According to HSE06 hybrid DFT, Ga₂Al₂NP₃ (Cm) ((100)-plane biaxial strain: +2%) has a calculated lowest direct bandgap of 1.220 eV, a hole eff. mass (directional harmonic avg.) of 0.280 m0, a strain energy of 10.17 meV per atom and an average of the two in-plane principal stresses (tension taken as positive) of 4.502 GPa.
According to PBEsol+DMFT, Ag₂CoSnS₄ (I4̄) (+1% biaxial strain in (001), no Poisson relaxation) has a highest long-lived on-site d-electron moment in the paramagnetic (PM) phase of 2.788 Bohr magnetons and a maximum short-time (τ = 0) d-shell moment of 2.840 Bohr magnetons.
According to rVV10, SnPtSSe₃ (Pm) has a volume of 23 A^3/atom.
At the r2SCAN meta-GGA level, CaCuOSe (P4/nmm) (keeping the CaCuOTe lattice) (remark: doubtful) shows a D(E) averaged from about 0.2 eV below to about 0.2 eV above E_F of 0.968 states/eV per atom.
According to r2SCAN+D3(BJ), C₁₆H₁₂N₈Se₂ (P1̄) (remark: without LO-TO splitting) has a highest phonon wavenumber at q = 0 (without LO–TO splitting) of 3227 cm^-1.
At the SevenNet-0 (machine-learned potential) level, PdAuSn₆ (R3̄) shows a modulus of rigidity (Hill average) of 8.54 GPa, a VRH Young's modulus of 24.36 GPa, an elastic constant C11 of 70.92 GPa, an elastic constant C12 of 56.18 GPa, an elastic constant C13 of 48.15 GPa and an elastic constant C33 of 60.66 GPa.
At the DFT-LDA level, Ni₃P₂ (P4̄m2) (uniaxial ε_[100] = +3%, ε_⊥ = 0) shows a calculated band-gap energy of 0.0 eV.
According to DFT-LDA, GePbC (I4̄m2) (remark: doubtful: it includes the strain energy of another functional's geometry) has a heat of formation of 1.0 eV per atom.
According to MACE-MPA-0 (machine-learned potential), CrPt₄Cu₃ (I4/mmm) (remark: without LO-TO splitting) has a highest phonon wavenumber at q = 0 (without LO–TO splitting) of 236 cm^-1.
At the CHGNet 0.3.0 (machine-learned potential) level, Rh₃NiAl₆ (Amm2) (pressure: 8 GPa) shows a volume of 13 A^3/atom.
At the SCAN level, ZrAl₅C₄ (P3m1) (remark: doubtful: it includes the strain energy of another functional's geometry) shows a heat of formation of 0.0 eV per atom.
At the r2SCAN meta-GGA level, Fe₆CoPd₂Ni₃ (P4mm) shows a magnetization M of 1.8 μB per atom.